First-principles data

HfO₂(001) (monoclinic, aminated, 3.8 bridging NH₂ + 3.8 bridging OH per nm²), O atom (in CHO2; bonded to C, and to Hf of the surface) of reacted HCOOH (split into CHO2 (on Hf) and H (on N)), adsorbed at an areal density of 0.95/nm² by r2SCAN on r2SCAN+rVV10 geometries (remark: the surface is metastable, as it has a lower form; other products may be lower) → ground-state partial charge on O from Bader analysis -1.22 e, Bader atomic charge q(O) in the core-hole final state, hole charge counted -0.70 e, Bader electrons gained by the adsorbate upon core-hole creation (overestimates the charge transfer) 0.22